First-principles data

PBEsol predicts that a neutral Ni vacancy (6-fold site) in PdNi5Se8 (I-4m2) (28-atom cell, from the pure elements) has a formation enthalpy of 1.76 eV. PET-OMat-S (machine-learned potential) gives a neutral B interstitial in Pd2AuAg2In2 (C2/m) (28-atom cell, from the pure elements) a formation enthalpy of 1.28 eV. MS-PBEl gives a neutral Ga vacancy in V6PtGa (Pm-3) (32-atom cell, from the pure elements) (remark: doubtful: it includes the strain energy of another functional's geometry) a formation enthalpy of 4.08 eV. r2SCAN gives neutral Va$_{S}$ (next to 2 Cd and 4 Pb) in SnCdPb$_6$S$_8$ (P2/m) (32-atom cell, from the pure elements) a formation enthalpy of 2.59 eV. r2SCAN gives neutral H$_{i}$ in PbCuAsS$_3$ (Pmn2$_1$) (24-atom cell, from the pure elements) a formation enthalpy of 0.84 eV. HSE06 predicts that a neutral Zr vacancy (site 1 of 2) in HfZr3O8 (C222) (36-atom cell, from the pure elements) has a formation enthalpy of 18.69 eV. PBEsol predicts that a neutral P vacancy (next to 2 Ga and 2 In) in InGa2P2Sb (Cm) (36-atom cell, from the pure elements) (remark: doubtful) has a formation enthalpy of 2.46 eV. PBEsol predicts that neutral Pd$_{Ti}$ in PdMoTi$_2$ (Fm$\bar{3}$m) (32-atom cell, from the pure elements) has a formation enthalpy of 1.24 eV. HSE06 predicts that neutral Sn$_{i}$ in Sn$_2$MnZr$_3$Hf$_3$ (P31m) (27-atom cell, from the pure elements) (remark: doubtful: it includes the strain energy of another functional's geometry) has a formation enthalpy of 2.36 eV. HSE06 predicts that neutral Zn$_{Sn}$ in Sn$_2$Zn$_3$CuPt (P6$_3$/mmc) (42-atom cell, from the pure elements) (remark: doubtful: it includes the strain energy of another functional's geometry) has a formation enthalpy of -0.18 eV. r2SCAN gives a neutral Ga vacancy in Ti6Ga2O (Fm-3m) (36-atom cell, from the pure elements) a formation enthalpy of 4.40 eV. PBEsol predicts that neutral Va$_{Au}$ in AuBa$_2$Sb (P4/mmm) (32-atom cell, from the pure elements) has a formation enthalpy of 0.58 eV. PBEsol predicts that neutral Cu$_{Te}$ (next to 3 Ag, 2 Sn and 1 Te) in SnCuAgTe$_3$ (P2$_1$/m) (24-atom cell, from the pure elements) has a formation enthalpy of 1.37 eV. r2SCAN+rVV10 predicts that neutral N$_{C}$ (site 4 of 6) in Nb$_2$Ti$_5$C$_6$N (P1) (28-atom cell, from the pure elements) has a formation enthalpy of -1.70 eV. r2SCAN gives neutral Zn$_{i}$ in In$_4$ZnCdO$_8$ (C2/m) (28-atom cell, from the pure elements) a formation enthalpy of 2.02 eV. HSE06+D3(BJ) predicts that a neutral Ti vacancy (next to 6 Se) in Hf3Ti2S2Se8 (P3m1) (45-atom cell, from the pure elements) (remark: doubtful: it includes the strain energy of another functional's geometry) has a formation enthalpy of 5.29 eV. PBEsol gives a neutral O vacancy (site 1 of 3) in a sheet of As2O3 (20-atom cell, O-rich) a formation enthalpy of 2.95 eV. LDA predicts that a neutral O interstitial in BaPt2CuGa4 (R-3m) (32-atom cell, from the pure elements) (remark: doubtful: it includes the strain energy of another functional's geometry) has a formation enthalpy of -4.25 eV. PBEsol predicts that a neutral Sr vacancy (site 1 of 2) in Sr3ZrFe2O9 (P-3m1) (45-atom cell, from the pure elements) (remark: doubtful) has a formation enthalpy of 7.03 eV. r2SCAN predicts that neutral Va$_{O}$ (site 1 of 4) in Ti$_2$WNbO$_8$ (Cmm2) (24-atom cell, from the pure elements) has a formation enthalpy of 6.00 eV. r2SCAN gives neutral Va$_{Mo}$ (site 2 of 2) in Mo$_2$Ta$_3$ (P4/mmm) (40-atom cell, Ta-rich) a formation enthalpy of 2.94 eV. r2SCAN predicts that neutral Va$_{Ti}$ (6-fold site) in Ga$_3$Ti$_5$ (C2/c) (32-atom cell, Ga-rich) has a formation enthalpy of 1.29 eV. optPBE-vdW predicts that neutral Va$_{Sb}$ in CuCs$_5$Sb$_2$ (R$\bar{3}$m) (32-atom cell, from the pure elements) (remark: doubtful: it includes the strain energy of another functional's geometry) has a formation enthalpy of 3.36 eV. HSE06 predicts that neutral Pd$_{i}$ in Nb$_2$PdS$_6$ (C2/m) (27-atom cell, from the pure elements) (remark: doubtful: it includes the strain energy of another functional's geometry) has a formation enthalpy of -0.07 eV. HSE06 predicts that a neutral O vacancy (2-fold site) in BaZnCr2O8 (R-3) (36-atom cell, from the pure elements) has a formation enthalpy of 1.96 eV. LDA predicts that neutral Va$_{Cu}$ in AlCu$_2$Ni$_6$Ca$_3$ (C2/m) (36-atom cell, from the pure elements) (remark: doubtful: it includes the strain energy of another functional's geometry) has a formation enthalpy of 1.40 eV. r2SCAN gives a neutral Cu vacancy in Cu2SiSe4 (I-42m) (35-atom cell, from the pure elements) a formation enthalpy of 1.48 eV. r2SCAN+SOC gives neutral Au$_{i}$ in In$_3$AuBa (I4mm) (25-atom cell, from the pure elements) (remark: doubtful: it includes the strain energy of another functional's geometry) a formation enthalpy of 0.67 eV. r2SCAN predicts that a neutral Ga vacancy (site 2 of 3) in Y2PtGa8 (P4/mmm) (33-atom cell, from the pure elements) has a formation enthalpy of 0.93 eV. PBEsol gives a neutral O vacancy in MgCu6O8 (Fm-3m) (30-atom cell, from the pure elements) a formation enthalpy of 2.09 eV. PBEsol+D3 predicts that a neutral Tl-on-Na antisite (site 2 of 2) in Na2AgTlF6 (R3) (30-atom cell, from the pure elements) (remark: doubtful: it includes the strain energy of another functional's geometry) has a formation enthalpy of 2.17 eV. PBEsol predicts that neutral Va$_{P}$ (site 5 of 5) in Al$_2$In$_5$N$_2$P$_5$ (Imm2) (28-atom cell, from the pure elements) has a formation enthalpy of 1.84 eV.